Simulation summary

[DFT-PBEsol] Ga3As2Sb (Imm2), (100) surface, thickness t = 4.1 Å: E_vac − E_CBM = 3.81 eV
[PBEsol+D3(BJ)] ordered Sn0.5Si0.5O2 (P-421m), (100) surface, thickness t = 4.5 Å: valence band maximum below the vacuum level = 7.91 eV
[PW91] TaLi2SbO6 (R3), neutral Li monovacancy (site 1 of 2), 40-site supercell, all Δμ = 0 relative to the elemental phases (remark: doubtful: it includes the strain energy of another functional's geometry): E_f = 5.29 eV
[DFT-PBEsol] ordered CoGe0.5Si0.5 (P21) (remark: doubtful: it includes the strain energy of another functional's geometry): ΔHf = -0.49 eV/atom
[HSE06@PBE] BiKO3 (R-3c), (11-20) surface, thickness t = 6.0 Å: E_vac − E_CBM = 5.81 eV
[rev-vdW-DF2] HfMo2Si6 (C222): calculated band gap = 0.00 eV
[PET-OMat-S (machine-learned potential)] ordered PbSe0.5Te0.5 (R-3m), (11-20) surface, thickness t = 6.7 Å: surface energy = 0.45 J/m^2
[DFT-PBEsol] Al2GaN3 (P3m1), Al-site Hg (site 3 of 4), sublattice concentration 1/16: energy of substitution = 7.09 eV